[r²SCAN+U] KSrMnO4 (space group P2_12_12_1): bulk modulus = 63 GPa
[r2SCAN meta-GGA] Pd6B (space group C2/c): bulk modulus = 173 GPa
[r2SCAN meta-GGA] BeZnSi2As4 (space group I-4): bulk modulus = 80 GPa
[r²SCAN+rVV10] Sc4CSb2 (space group I4/mmm): bulk modulus = 87 GPa
[r²SCAN+rVV10] NaRhSe2 (space group P-3m1): bulk modulus = 65 GPa
[r²SCAN+rVV10] Li2Cu3Ge (space group R-3m): bulk modulus = 86 GPa
[r²SCAN+rVV10] Hf4ON (space group P2/m): bulk modulus = 192 GPa
[r2SCAN meta-GGA] Ni4Zn3Si (space group P4/mmm): bulk modulus = 174 GPa